La2Pt3Zn4In (P-4m2), neutral In-on-La antisite, 30-atom cell
functional: r2SCAN+D3(BJ)-ATM
electronic density of states near the Fermi level (within about 0.4 eV): 0.478 states/eV per atom